{"compound": "VNbO5", "space_group": "P-1, No. 2", "method": "AM05", "remark": "doubtful: it includes the strain energy of another functional's geometry", "mixing enthalpy with respect to C2/c Nb2O5 and C2/c V2O5 [meV/atom]": 11.54}
{"compound": "VNb3O10", "space_group": "P1, No. 1", "method": "LAK", "remark": "doubtful: it includes the strain energy of another functional's geometry", "mixing enthalpy with respect to C2/c Nb2O5 and C2/c V2O5 [meV/atom]": 10.93}